When the (100) surface of VO (P4/nmm) (7.0 Å film) is calculated with HISS, the theoretical band gap Eg is 0.0 eV. When scheelite LuNbO4(001) (I4_1/a, #88) (film thickness 10.7 Å) is calculated with DFT-HSE06, the theoretical band gap Eg is 5.3 eV. We ran DFT (LDA) on BiSe2 (P-1) and found that its theoretical band gap Eg is 0.4 eV. We ran r2SCAN+D3(BJ)-ATM on ScTaGa(001) (P4/nmm, #129) (film thickness 14.9 Å) and found that its theoretical band gap Eg is 0.0 eV.